{"formula": "trigonal TiNi3Al2", "sg": "P-3m1", "xc": "PBE", "remark": "doubtful: it includes the strain energy of another functional's geometry", "E_f [eV per atom]": -0.60}
{"formula": "trigonal TiSnSe", "sg": "P3m1", "xc": "PBE", "E_f [eV per atom]": -0.52}
{"formula": "trigonal CuZnO2", "sg": "P3m1", "xc": "PBE", "E_f [eV per atom]": -0.91}
{"formula": "orthorhombic hafnia", "sg": "Pca2_1", "experiment": "HfO2 (phase not stated): formation enthalpy -271 kcal/mol (298 K)", "xc": "r2SCAN", "E_f [eV per atom]": -3.78}